First-principles data

| compound | symmetry | case | measured | functional | remark | result |
|---|---|---|---|---|---|---|
| monoclinic S5Zr4 | No. 12 | - | - | r2SCAN, for the best-conducting or the mean polarisation | - | energy of the lowest-lying plasmon mode for the most conducting or the mean polarization 2.93 eV |
| CsSr2I5 | Cmcm | - | - | HSE06 | - | computed minimum vertical gap between the valence and conduction bands 5.01 eV; bandgap calculated with spin–orbit coupling (SOC) 4.68 eV; theoretical density 3.85 g/cm^3; energy relative to competing phases 5 meV/atom |
| rhombohedral Bi2Sb2Te3 | No. 166 | - | - | r2SCAN+D4 | - | theoretical density 7.36 g/cm^3; energy relative to competing phases 98 meV/atom; electronic density of states at the Fermi level N(EF) 0.034 per eV per atom |
| cubic Co3Fe | No. 225 | (111) surface | - | r²SCAN | - | γ_surf 2.6 J/m² |
| cubic ordered ZnSe0.75S0.25 | No. 215 | (110) surface | - | r²SCAN | - | γ_surf 0.5 J/m² |
| tetragonal AlCuOTe | No. 129 | - | - | r2SCAN+rVV10, from the optical spectrum | - | plasma frequency ωp of the free electrons 4.88 eV |
| trigonal tellurium dioxide | No. 164 | (0001) surface | - | r²SCAN | - | WF 6.0 eV |
| FeAl2N3 | I-4m2 | (116) surface | - | r²SCAN | - | γ_surf 2.3 J/m² |
| monoclinic BiF6Tl3 | No. 14 | - | - | r²SCAN | - | K0 31 GPa |
| Nd3Ni2Sb3O14 | C2 | - | - | r2SCAN+U | - | K0 171 GPa |
| hexagonal AsSr | No. 189 | - | - | r2SCAN+rVV10 | - | theoretical density 4.42 g/cm^3; energy relative to competing phases -23 meV/atom; cohesive energy 3.80 eV atom⁻¹ |
| cubic Al3Ca2O6 | No. 217 | - | - | HSE06 | - | ΔHf -3.0 eV atom⁻¹ |
| tetragonal Si4TaW | No. 129 | (106) surface | - | r²SCAN | - | γ_surf 2.3 J/m² |
| rhombohedral AlC3NSi3 | No. 160 | - | - | HSE06 | - | net magnetic moment μ 0.0 Bohr magnetons per atom |
| BCT-zinc oxide | - | - | ZnO (wurtzite, P63mc): bulk modulus = 144 GPa (single crystal, average computed from measured stiffnesses) | r²SCAN | - | K0 138 GPa |
| hexagonal SnTi | No. 194 | - | - | r²SCAN | - | average volume per atom 22 Å³/atom |
| rhombohedral FeLuMgO4 | No. 160 | - | - | r2SCAN+U | - | theoretical density 6.26 g/cm^3; energy relative to competing phases 37 meV/atom |
| Ti4Ni4Zn2Ge5 | I-4 | - | - | HSE06 | - | average volume per atom 15 Å³/atom |
| Li7I8 | C2/m | - | - | r2SCAN+D4 | without LO-TO splitting | highest phonon wavenumber at q = 0 (without LO–TO splitting) 280 cm-1 |
| CaNiCo2O6 | P63/m | - | - | r²SCAN | - | ΔHf -1.7 eV atom⁻¹ |
| orthorhombic As7Ba11InSb2 | No. 45 | - | - | Boltzmann equation in r2SCAN+rVV10 | - | off-diagonal share of the phonon thermal conductivity at 300 K (r2SCAN including dispersion interactions) 42 %; mean phonon Γ/ω (r2SCAN+vdW, 300 K) 3.2 % |
| MgZnAsI | P-3m1 | temperature: 900, bands: hse06, carriers: holes, doping: 19 | - | phonons at Γ and the response to a field (r2SCAN) | - | zero-frequency dielectric constant ε(0) given to AMSET 14.8; effective polar-mode energy Epo 30 meV |
| monoclinic LaO9V3 | No. 11 | - | - | AMSET (on r2SCAN's bands) | - | photodiode electron mobility μn 2.4 cm² V⁻¹ s⁻¹; μp in the photodiode 0.9 cm² V⁻¹ s⁻¹ |
| CaCdZnSb2 | P3m1 | - | - | r²SCAN | - | net magnetic moment μ 0.0 Bohr magnetons per atom |
| monoclinic Al4O8Si | No. 12 | - | - | r²SCAN | - | shear modulus G 119 GPa; Young's modulus 300 GPa |
| hexagonal B2CHf2 | No. 194 | (10-14) surface | - | r²SCAN | - | WF 3.9 eV |
| LiTiNbO5 | Cmc21 | - | - | r²SCAN | - | average volume per atom 12 Å³/atom |
| hexagonal HfLi2N9V6 | No. 182 | - | - | r²SCAN | - | ΔHf -1.3 eV atom⁻¹ |
| hexagonal Co3Mn | No. 194 | (30-31) surface | - | r²SCAN | perhaps lowered by a distortion | γ_surf 1.2 J/m² |
| tetragonal Sb2Sc3Te3 | No. 139 | - | - | a learned potential, on a structure that the potential relaxed and DFT didn't | - | V_MLIP (MLIP-relaxed geometry, not DFT-relaxed) 26.11 Å³/atom; formation energy from a machine-learning potential on its own relaxed structure without DFT relaxation -1.078 eV atom⁻¹; ML-potential decomposition energy (negative if stable, structure relaxed by the potential and not by DFT) 71 meV/atom |
| Co7Ni8Ga | P4/mmm | - | - | r²SCAN | - | average volume per atom 11 Å³/atom |
| half-Heusler AlGeLi | - | temperature: 300, mass of: Li, mass: 1.0 | - | Boltzmann equation in the hybrid HSE06, with Li's mass set to 1 | - | relative coherence contribution to the lattice thermal conductivity at 300 K (BTE, HSE06, mass of one element modified) 0.39 %; Γ_4ph/Γ_total of heat-carrying modes (300 K, BTE, HSE06, modified mass for one element) 5.2 %; phonon mean free path at 50% cumulative lattice thermal conductivity at 300 K (BTE, HSE06, one element's mass changed) 254.6 nm; a-axis phonon thermal conductivity κph at T = 300 K from HSE06 Boltzmann transport with one element's mass artificially changed 29.72 W/(m·K); lattice thermal conductivity along the b axis at 300 K from the Boltzmann transport equation in HSE06 with the atomic mass of one element changed 29.72 W/(m·K); lattice thermal conductivity along the c axis at 300 K (BTE, HSE06) with the atomic mass of one element altered 29.72 W/(m·K) |